DFT results

crystal	symmetry	functional	remark	result
CsRbNa2S2	P4mm	r2SCAN+rVV10 shifted to the HSE06 gap	-	zero-frequency electronic refractive index 1.89; ε$_∞$ 3.58; RI at 589 nm 1.96; Δn(λ → ∞) 0.021; Δn at 589 nm 0.023; Abbe number 17
Sc-Ru-Ga compound Sc$_2$RuGa	P4/mmm	r²SCAN	-	average QTAIM charge of Sc 1.48 e; average QTAIM charge of Ru -1.78 e; average QTAIM charge of Ga -1.19 e
Zr$_2$TiNi$_3$PdAs$_4$	Pm	r²SCAN	-	mean Bader atomic volume of zirconium 13.5 Å³; mean Bader atomic volume of titanium 10.6 Å³; mean Bader atomic volume of nickel 12.9 Å³; mean Bader atomic volume of palladium 17.8 Å³; mean Bader atomic volume of arsenic 20.5 Å³
Ta-Pd-Au compound Ta$_6$PdAu	Pm$\bar{3}$	r²SCAN	-	absorption cross section per unit volume of a small sphere in water from 400 to 700 nm 11 μm²/μm³; absorption cross section per unit volume of a small sphere in water from 700 to 1350 nm 3.4 μm²/μm³
SrBiGaO$_5$ (strontium bismuth gallium oxide)	C2/c	r²SCAN	elastically unstable	elastic constant C$_{44}$ 8.7 GPa; elastic constant C$_{55}$ 66.9 GPa; elastic constant C$_{66}$ 22.6 GPa; elastic constant C$_{15}$ 45.4 GPa; elastic constant C$_{25}$ 8.9 GPa; elastic constant C$_{35}$ -9.4 GPa
Ba$_4$SI$_4$	C2/m	r2SCAN+rVV10	-	electric field gradient V$_{zz}$ at S -0.19 ×10²¹ V/m²; quadrupole asymmetry parameter for sulfur 0.08; magnitude of e²qQ/h at the S site 0.324 MHz; maximum sulfur nuclear quadrupole resonance (NQR) frequency 0.162 MHz
NaNpO4	Cmmm	r²SCAN	-	m$_e$* along c 2.8 m0; electron effective mass along b 39 m0
Ti-Pd-Au compound TiPd$_2$Au	P4/mmm	r²SCAN	-	mean ε2 over 800–2500 nm (interband only, no Drude term) 21
NaYbSiO4	Pnma	r²SCAN	-	magnitude of m$_s$(Yb) with SOC 0.87 μB; net μ$_{spin}$ (SOC) 0.92 μB per formula unit
Th$_3$NH$_5$	C2/c	r²SCAN	-	Fermi-level DOS including spin-orbit effects 0.28 per eV per atom
BiCrSnO6	P42nm	r2SCAN+U shifted to the HSE06 gap	-	ordinary-ray index of refraction at a wavelength of 589 nm 2.30; index of refraction along c at a wavelength of 589 nm 2.45
ScHfNiIr	F-43m	r²SCAN	-	bulk modulus B$_0$ 164 GPa
Ca$_2$Au$_6$Ge (calcium gold germanide)	Fm$\bar{3}$m	r²SCAN	-	electric field gradient V$_{zz}$ at Ca 0.00 ×10²¹ V/m²; electric field gradient V$_{zz}$ at Ge 0.00 ×10²¹ V/m²
Ta-Fe-Al compound Ta$_4$FeAl	P4/mcc	r²SCAN	-	electric field gradient V$_{zz}$ at Al 0.72 ×10²¹ V/m²; quadrupole asymmetry parameter for aluminum 0.00; magnitude of e²qQ/h at the Al site 2.54 MHz; maximum aluminum nuclear quadrupole resonance (NQR) frequency 0.761 MHz
Ba-Mg-Ga compound Ba$_3$MgGa$_3$	P6$_3$/mmc	r²SCAN	-	mean Bader atomic volume of barium 32.2 Å³; mean Bader atomic volume of magnesium 29.2 Å³; mean Bader atomic volume of gallium 36.8 Å³
Fe-Ni-Pd compound FeNi$_5$Pd$_{12}$	Cmmm	r²SCAN	-	ΔE$_f$ -0.1 eV atom⁻¹
V-Co-Ni-Al compound VCoNiAl	F$\bar{4}$3m	r²SCAN	-	d$_{NN}$(Co–Al) 2.50 angstrom; d$_{NN}$(V–Co) 2.50 angstrom; d$_{NN}$(V–Ni) 2.50 angstrom
Sc-Fe-Co compound Sc$_6$FeCo	I4/mmm	r²SCAN	-	d$_{NN}$(Sc–Co) 2.73 angstrom; d$_{NN}$(Sc–Fe) 2.73 angstrom; minimum Sc–Sc interatomic distance 2.97 angstrom
Cu-Ag compound Cu$_6$Ag	Immm	r²SCAN	-	CIE 1976 lightness 86; CIELAB a* 1; CIELAB b* (+ yellow, − blue) 8; C* value in CIELAB color space 8
iridarsenite (IrAs2)	P21/c	r²SCAN	-	elastic constant C$_{46}$ -28.7 GPa
Ca$_3$InP (calcium indium phosphide)	C2/m	r2SCAN+rVV10	-	real part ε$_1$ of the complex permittivity for 633 nm light 6.9; dielectric loss factor ε″ at 633 nm wavelength 13
Ba$_2$Ag$_5$BiS$_6$ (barium silver bismuth sulfide)	C2/m	r2SCAN shifted to the HSE06 gap with spin–orbit coupling	-	zero-frequency electronic refractive index 2.77; ε$_∞$ 7.68; RI at 589 nm 3.25; Δn(λ → ∞) 0.217; Δn at 589 nm 0.559; optical absorption edge at 1 μm⁻¹ (direct transitions only) 1.79 eV
BiCuOS	C222$_1$	r²SCAN	-	convex hull distance ΔE$_{hull}$ 86 meV per atom; cohesive energy per atom 3.67 eV atom⁻¹; mass density 6.94 g/cm3; formation enthalpy with spin-orbit coupling -0.564 eV atom⁻¹
Zn$_3$TeO$_6$	R3	r²SCAN	-	valence-band separation E$_{v1}$ − E$_{v2}$ 0.00 eV